[SevenNet-l3i5 (machine-learned potential)] CdPb4SeTe4 (space group Imm2): bulk modulus = 33 GPa
[PBEsol+D3] Cs3FH2 (space group P-3m1): formation energy = -1.05 eV/atom
[DFT-HSE06] AuSi4Sb2 (space group C2/m), +1% biaxial strain in the (001) plane: theoretical band gap = 0.00 eV
[mBEEF] Br6InMnV (space group P312): volume = 30.2 Å³/atom
[DFT-r2SCAN] Cu2GeHgS2Te2 (space group C2), lattice parameters set to Cu2HgSnS2Te2 values: mean distance to the nearest neighbour = 2.459 Å, mean distance from the Ge site to its 4 nearest neighbours = 2.495 Å
[CHGNet 0.3.0+D3(BJ) (machine-learned potential)] HS2V (space group R3m), +1% [1-100] uniaxial strain (remark: doubtful: it relaxed to a cell whose proportions differ from the given one's by over 8%): volume = 12.3 Å³/atom
[DFT-r2SCAN] Mg2Se3Te2Zn3 (space group Cm): formation energy = -0.94 eV/atom
[DFT (LDA)] SnGeTe2 (space group P4/mmm): bulk modulus = 53 GPa
[r2SCAN+D3(BJ)] AsLuSbY (space group R3m): density of states within about 0.2 eV of the Fermi level = 0.117 states/eV per atom
[DFT-r2SCAN] AlCo2NiPt2 (space group C2/m) (remark: doubtful: it includes the strain energy of another functional's geometry): formation energy = -0.32 eV/atom
[MN12-SX] Ag4SSe3Te4Y4 (space group Pm), [001]–[010] shear strain: +3.6%: theoretical band gap = 2.26 eV
[DFT-r2SCAN] YTiTaO6 (yttrium titanium tantalate) (space group P4_2nm): hole mass (harmonic mean over directions) = 2.521 m_e
[DFT-r2SCAN] AgAu5In2 (space group Pmm2): density of states within about 0.2 eV of the Fermi level = 0.301 states/eV per atom
[DFT-r2SCAN] C2H6Zn (space group P2_1/c) (remark: doubtful: it includes the strain energy of another functional's geometry): formation energy = -0.09 eV/atom
[DFT-r2SCAN] CuTa2 (space group Fmmm), lattice parameters set to Ta2Au values: theoretical band gap = 0.00 eV
[DFT-r2SCAN] In3AlN3As (space group Pm), -1.2% biaxial strain in the (100) plane: lattice constant a = 5.918 Å, lattice constant b = 3.625 Å, lattice constant c = 6.204 Å, density = 6.095 g/cm³, mean distance to the nearest neighbour = 2.085 Å, shortest distance from As to its first shell of neighbours = 2.365 Å
[DFT (LDA)] C28F14S2 (space group P-1) (remark: doubtful: it includes the strain energy of another functional's geometry): formation energy = -0.53 eV/atom
[DFT-HSE06] Ti3Te4 (space group R-3m): magnetic moment = 0.57 μB/atom
[DFT (LDA)] Hg2PbSe2Te (space group Immm) (remark: doubtful: it includes the strain energy of another functional's geometry): formation energy = -0.25 eV/atom
[DFT-r2SCAN] Cd5Hg3S8 (space group P3m1), +1.6% (11-20) biaxial strain, out-of-plane dimension fixed: electron effective mass = 0.09 m_e
[MS2] Hf3N8Si3 (space group R3), biaxial ε_∥ = +1.5%, (0001) plane: theoretical band gap = 2.95 eV
[TM] YPdCd (space group P-62m): density of states within about 0.2 eV of the Fermi level = 0.768 states/eV per atom
[r2SCAN+D3(BJ)] C23H25NO4 (space group P-1), at 1 GPa: theoretical smallest direct gap = 1.987 eV
[revTPSS] MoO6Ta2 (space group P-31m): magnetic moment = 0.30 μB/atom